crystal, symmetry, system, theory, result
TlCuTiS3, P21/m, -, DFT-HSE06, average distance from the S site to its first coordination shell 2.405 Å
TaPt3Se8, C2/m, -, r2SCAN+D3(BJ), cell volume per atom 22.2 Å³ per atom
CuAl5Se8, F-43m, on the lattice of CuCr5Se8, DFT-PBEsol, mean nearest-neighbour (NN) spacing 2.390 Å; average distance from the Al site to its first coordination shell 2.499 Å
Sc2O, P-3m1, -, RPA@r2SCAN, E_f -2.05 eV atom⁻¹